DFT results

Crystal, Space group, Method, E_form [eV per atom]
Li2Mg2Zr2Ir2Sn3, P-3m1, r2SCANh, -0.6